monoclinic HfO2 (space group P21/c), Na on Hf's site, charge -2, spin 1/2, about C1 symmetry, nucleus: Hf with 7 O at 2.04 to 2.26 Å, 4.01 Å from the atom with the most spin
functional: hybrid DFT (HSE06)
remark: this charge is never the stable one; the isotropic part lacks core polarization
isotropic hyperfine coupling constant of ¹⁷⁷Hf: 10.7 MHz
b(¹⁷⁷Hf) in A∥ = a + 2b: 3.00 MHz